DFT results

MgO (space group R3̄m), temperature: 600 K
functional: r²SCAN
50% quantile of the κL-weighted phonon frequency distribution: 238 1/cm
90% quantile of the κL-weighted phonon frequency distribution: 410 1/cm

Ta₂Ca₃O₈ (space group Cmce), temperature: 300 K
functional: r²SCAN
50% quantile of the κL-weighted phonon frequency distribution: 47 1/cm
90% quantile of the κL-weighted phonon frequency distribution: 154 1/cm